{"compound": "wurtzite Al₀.₆₇Sc₀.₃₃N(0001) film sandwiched between two W(110) electrodes under short-circuit boundary conditions", "system": "8 cation planes thick, ordered alloy with zigzag chains of the rarer cation, bcc W strained to fit the film, abrupt single-domain model, with 1/3 N removed for each outermost cation at its top interface, at the top electrode", "method": "PBEsol with a finer k-mesh on r2SCAN+rVV10 geometries", "remark": "the same calculation in r2SCAN+rVV10 missed its lab check; includes any change in the interface's bonding", "change in electron barrier height on polarisation reversal (pointing away from the electrode minus towards it) [eV]": -0.17}
{"compound": "a shorted capacitor of polar (Pca21) Hf0.5Zr0.5O2 (001) between W(110) electrodes", "system": "8 cation planes thick, ordered alloy, bcc W strained to fit the film, single domain, polarization counted from cubic fluorite, with Ga in place of all the outermost cations and 1/2 O removed for each outermost cation at its top interface, at the top electrode", "method": "PBEsol with a finer k-mesh on r2SCAN+rVV10 geometries", "remark": "the same calculation in r2SCAN+rVV10 missed its lab check; an interface reacted; includes any change in the interface's bonding", "change in electron barrier height on polarisation reversal (pointing away from the electrode minus towards it) [eV]": 0.92}